1. Mg3MnTe4 [P-4m2]: HSE06 calculated direct gap E_g^dir 3.28 eV